First-principles data

hydroxylated α-cristobalite SiO2(101) (single silanols, 4.9 OH/nm²), reaction O-Ta(NtBu)(NMe2)2* + H2O → O-Ta(NtBu)(NMe2)(OH)* + HNMe2 (co-reactant's ligand exchange; following O-H* + Ta(NtBu)(NMe2)3 → O-Ta(NtBu)(NMe2)2* + HNMe2; the grafted Ta is bonded to one O of the surface), 1.63 nm² surface cell
functional: RPBE//r²SCAN+rVV10
remark: not checked against measurements
ΔE_ads of the pre-reaction complex (negative when bound): -0.24 eV
final-state energy with the by-product desorbed, referenced to the isolated reactants: -0.70 eV
energy of reaction ΔE_r at the most favourable site studied (reactants and products both separated): -0.66 eV
pre-desorption reaction energy E_rxn (vs. separated reactants): -0.30 eV
desorption energy of the gas-phase product: -0.40 eV